DFT results

Calculations on the reaction HexSH → C6H13S* + H* (by S-H scission, opening one of the surface's Si-O bonds; HexSH = hexanethiol) on amorphous SiO2 with 4.1 OH per nm² (1.45 nm² cell) with ωB97M-V//r2SCAN+rVV10 (remark: r2SCAN+rVV10 missed its lab check on barriers; a lower path may exist; one patch of a glass that a learned potential made; the saddle covers only part of the step; the slab has a lower form) yield a surface reaction barrier starting from the adsorbed state of 1.84 eV and an energy of the transition state with respect to the separated reactants of 0.79 eV.

Calculations on the etch step (*Si)(*SiH)SiF2 + HF(g) + H2O(g) → (*SiH)SiF3 + *SiH + H2O(g) (HF breaking the Si-Si back bond, with H2O as the proton's relay; once the site has reacted with 1 HF) on Si(110):H (1 H per top Si) (1.25 nm² surface cell) with rev-vdW-DF2//r2SCAN+rVV10 (remark: r2SCAN+rVV10 missed its lab check on barriers) yield an E$_{act}$ (adsorbed reactants → TS) of 0.78 eV, an energy of the transition state with respect to the infinitely separated reactants of -0.05 eV, a backward activation energy E$_{a}$,b (adsorbed products as reference) of 1.77 eV and an effective barrier (largest energy rise from an earlier to a later state along the pathway, including desorption) of 0.78 eV.